When Bi3LaTe6 (P21/m, no. 11) is calculated with r2SCAN+rVV10, the volume is 35.6 Å³/atom.
We ran r2SCAN+rVV10 on VBaKO4 (Pnma, no. 62) and found that its bulk modulus is 56 GPa.